chromatite (CaCrO4), Ca-site vacancy; r²SCAN with HSE06 band edges; ε(−/2−) − Ev 1.96 eV; Ec − ε(−/2−) 1.73 eV
BiSbTe3 (space group P2/m), Te on the Bi site; r²SCAN+rVV10 with HSE06 band edges (remark: further charges may be stable); ε(+/−) − Ev 0.36 eV; Ec − ε(+/−) 0.27 eV
GeIn2Se (space group I-42d), Se-site vacancy; r²SCAN+rVV10 with HSE06 band edges; ε(2+/0) − Ev 0.22 eV; Ec − ε(2+/0) 0.27 eV
CsH3Mg (space group R-3m), Mg-site Sc, on the 6c site with fractional coordinates (0, 0, 0.38); r²SCAN with HSE06 band edges; ε(+/0) − Ev 2.80 eV; Ec − ε(+/0) 0.88 eV
N3WY (space group P21/m), N-site vacancy, crystallographic site 2e, x/a = 0.56, y/b = 0.25, z/c = 0.66; DD-RSH-CAM (remark: further charges may be stable); ε(3+/2+) − Ev 1.77 eV; Ec − ε(3+/2+) 0.99 eV; ε(2+/+) − Ev 1.78 eV; Ec − ε(2+/+) 0.98 eV
orthorhombic perovskite O3SrZr (space group Pnma), Sr-site Pr; r²SCAN with HSE06 band edges (remark: further charges may be stable; 4f levels left out); ε(+/0) − Ev 5.30 eV; Ec − ε(+/0) 0.01 eV
Bi2Te3 (space group C2/m), Te-site F, Wyckoff 4i, at 0.43 0 0.14 in direct coordinates; HSE; ε(+/0) − Ev 0.54 eV; Ec − ε(+/0) 0.00 eV
AsBaSe3 (space group P21/c), H interstitial; r²SCAN+rVV10 with HSE06 band edges; ε(+/−) − Ev 1.37 eV; Ec − ε(+/−) 1.04 eV
hexagonal La2O3 (space group P-3m1), F on O's site next to Ge on La's site; PBE0 (remark: the host may rearrange around F_O–Ge_La(-2)); ε(0/2−) − Ev 4.80 eV; ε(2−/4−) − Ev 4.85 eV
cubic SZn, Zn-site Fe; HSE; ε(+/0) − Ev 0.66 eV; Ec − ε(+/0) 2.71 eV; ε(0/−) − Ev 3.22 eV; Ec − ε(0/−) 0.15 eV [measured: SZn (phase not stated): defect level above the valence band = 2.01 eV (for Fe, donor (0/+), substitutional on cation site)]
Be2S3Zn (space group Fdd2), S interstitial; HSE; ε(2+/+) − Ev 0.19 eV; Ec − ε(2+/+) 3.91 eV; ε(+/0) − Ev 0.52 eV; Ec − ε(+/0) 3.58 eV; ε(0/2−) − Ev 3.44 eV; Ec − ε(0/2−) 0.66 eV
BS2 (space group P21/c), S-site As, crystallographic site 4e, x/a = 0.39, y/b = 0.74, z/c = 0.78; DD-RSH-CAM; ε(+/0) − Ev 0.98 eV; Ec − ε(+/0) 3.18 eV; ε(0/−) − Ev 2.77 eV; Ec − ε(0/−) 1.39 eV
scheelite LuO4V, Lu-site vacancy; HSE (remark: further charges may be stable); ε(−/3−) − Ev 1.52 eV; Ec − ε(−/3−) 2.65 eV
skutterudite Co2Ge3S3 (space group R-3), Co-site vacancy, frac. coords [0.0, 0.5, 0.76], Wyckoff symbol 18f; r²SCAN with HSE06 band edges (remark: further charges may be stable); ε(0/−) − Ev 0.29 eV; Ec − ε(0/−) 0.90 eV
B4CaO7 (space group Pmn21), O-site N, Wyck. 4b, frac. coords. 0.23 0.86 0.66; HSE (remark: further charges may be stable); ε(0/−) − Ev 2.41 eV; Ec − ε(0/−) 6.18 eV
AgFO3S (space group P21), F on the O site, at (0.06, 0.27, 0.75), Wyckoff 2a; r²SCAN with HSE06 band edges; ε(0/−) − Ev 1.90 eV; Ec − ε(0/−) 2.50 eV
MgSe3Zn2 (space group Cc), Zn-site vacancy, at (0.0, 0.25, 0.5), Wyckoff 4a; r²SCAN with HSE06 band edges; ε(−/2−) − Ev 1.38 eV; Ec − ε(−/2−) 1.40 eV
BaFGaO4Sr2 (space group I4/mcm), O-site N; HSE; ε(3+/2+) − Ev 0.61 eV; Ec − ε(3+/2+) 5.12 eV; ε(2+/+) − Ev 1.52 eV; Ec − ε(2+/+) 4.21 eV; ε(+/0) − Ev 1.79 eV; Ec − ε(+/0) 3.94 eV
AgO4PZn (space group P21/c), O-site Cl, crystallographic site 4e, x/a = 0.07, y/b = 0.12, z/c = 0.19; r²SCAN with HSE06 band edges; ε(+/−) − Ev 2.70 eV; Ec − ε(+/−) 0.89 eV
chalcopyrite In0.5Ga0.5P, Ga-site Si; DD-RSH-CAM; ε(+/0) − Ev 2.02 eV; Ec − ε(+/0) 0.01 eV
CdZnTe2 (space group P3m1), Te on Zn's site; DD-RSH-CAM; ε(2+/+) − Ev 0.07 eV; Ec − ε(2+/+) 2.07 eV; ε(+/0) − Ev 0.41 eV; Ec − ε(+/0) 1.73 eV; ε(0/2−) − Ev 1.37 eV; Ec − ε(0/2−) 0.76 eV
ordered Ga0.75Al0.25N (space group Cm), Al-site Mg; DD-RSH-CAM (remark: further charges may be stable); ε(0/−) − Ev 0.77 eV; Ec − ε(0/−) 3.50 eV
AsSe2 (space group C2), As-site vacancy, on the 4c site with fractional coordinates (0.18, 0.91, 0.06); HSE (remark: From another starting structure this defect rearranged the whole cell, so a lower form exists, its energies are upper limits, and its levels may be wrong); ε(+/−) − Ev 0.97 eV; Ec − ε(+/−) 0.80 eV
ordered Mg0.125Cd0.875O (space group P3m1), Mg-site vacancy; r²SCAN with HSE06 band edges (remark: further charges may be stable); ε(3+/2+) − Ev 0.06 eV; Ec − ε(3+/2+) 1.40 eV; ε(2+/0) − Ev 0.76 eV; Ec − ε(2+/0) 0.70 eV; ε(−/2−) − Ev 1.12 eV; Ec − ε(−/2−) 0.34 eV